Simulation summary

Task: estimate the HSE result for Hf3Ti3Ge2Si (space group P-62m, #189) (remark: doubtful: it includes the strain energy of another functional's geometry).
Answer: heat of formation -0.81 eV atom⁻¹

Q: What does PET-OMat-S (machine-learned potential) give for Mn4BC (space group P4/mbm)?
A: The heat of formation is -0.18 eV atom⁻¹.

Task: estimate the GGA-PBEsol result for Sr2VO3 (space group C2/m, #12).
Answer: heat of formation -2.35 eV atom⁻¹

Task: estimate the SevenNet-l3i5 (machine-learned potential) result for MnCoNi6 (space group Pmm2, #25).
Answer: heat of formation -0.03 eV atom⁻¹

Q: What does rVV10 give for Mo3WS8 (space group Imm2)?
A: The heat of formation is -0.95 eV atom⁻¹.

Q: What does r²SCAN give for ordered Si0.5Sn0.5 (space group P63mc, #186)?
A: The heat of formation is 0.16 eV atom⁻¹.

Q: What does BLYP give for Fe4IrCoSi2 (space group P-4m2, #115) (remark: doubtful: it includes the strain energy of another functional's geometry)?
A: The heat of formation is -0.17 eV atom⁻¹.

Q: What does r²SCAN+rVV10 give for Au2PbGa2 (space group P63/mmc)?
A: The heat of formation is -0.15 eV atom⁻¹.

Q: What does r²SCAN give for SrNbPO2 (space group P4/mmm, #123)?
A: The heat of formation is -2.15 eV atom⁻¹.

Q: What does DFT-LDA give for Mg6SSe2Te3 (space group Pm, #6) (remark: doubtful: it includes the strain energy of another functional's geometry)?
A: The heat of formation is -1.02 eV atom⁻¹.

Task: estimate the GGA-PBEsol result for LiCuGa2Te4 (space group I-42m, #121).
Answer: heat of formation -0.39 eV atom⁻¹

Task: estimate the HSE result for RhPtNiGa (space group F-43m) (remark: doubtful: it includes the strain energy of another functional's geometry).
Answer: heat of formation -0.56 eV atom⁻¹